DFT results

Formula  Space group  System  Theory  IP [eV]
InAl2P2As  P3m1  (11-20) surface, 8.0 Å film  DFT (LDA)  5.57
beta-SiC  -  (110) surface plane, H-terminated 15.5 Å slab  DFT-r2SCAN  5.26